DFT results

Formula, Space group, System, Functional, Remark, Result
Pt₄Ag₂InGa, P4/mmm, -, PBEsol, -, density of states within about 0.4 eV of the Fermi level 0.283 states/eV per atom
Co₅Ge, P3̄m1, under 2.5 GPa pressure, MACE-MPA-0 (machine-learned potential), -, volume 11.3 Å³ per atom
BaSrZr₃O₈, Cm, -, BLYP, doubtful: it includes the strain energy of another functional's geometry, formation energy -3.42 eV per atom
Ba₂AuAg₃Ge₄, P4̄m2, -, PBEsol, -, volume 22.2 Å³ per atom
Fe4Co4PtNi, Amm2, at 15 GPa, WC, -, density of states within about 0.2 eV of the Fermi level 1.316 states/eV per atom; spin polarisation near the Fermi level 3.15 %; largest spin moment on one atom 2.425 μB
Cu7Cd, Fm-3m, +0.75% uniaxial strain along [001], r²SCAN, -, "density of states within about 0.2 eV of the Fermi level 0.300 states/eV per atom; energy relative to the unstrained cell 0.126 meV/atom; uniaxial stress, positive in tension 0.573 GPa"
BeP₂, P2₁/c, +1% isotropic strain within the (010) plane, CHGNet 0.3.0 (machine-learned potential), -, "energy relative to the unstrained cell 1.241 meV/atom; mean in-plane stress, positive in tension 1.037 GPa"
MgCuAlTe3, Cm, -, PET-OMat-S+D3(BJ) (machine-learned potential), -, bulk modulus 50 GPa